hybrid DFT (HSE06) gives Sr2SiAs2F2 in P-4m2 a calculated least direct gap of 0.91 eV.
DFT (PBE) predicts that manganese palladium bismuth antimonide (Mn2Pd4BiSb) in R-3m has a density of 10.23 g/cm³, an energy above competing phases of 104 meV/atom, a cohesive energy of 3.71 eV/atom and a states at Fermi level of 0.41 per eV per atom.